GGA-PBEsol predicts that In3AsSb2 (P3m1) has a Debye characteristic temperature from elastic data of 204.3 K.